Computed values

When the reaction CH3CH(CH3)OH* → CH3CH(CH2)OH* + H* on Ru(0001) precovered with 3.1 Me-amd per nm² (1.59 nm² cell, Me-amd: N,N'-dimethylacetamidinate) is calculated with harmonic transition-state theory on RPBE//rev-vdW-DF2 (remark: the barrier may be too high, as the path starts above the reactants' lowest state; may be too fast, as any rise to the separated fragments isn't counted), the log10 of the reactive sticking probability at 300 °C, assuming no blocking by the layer is -29.1.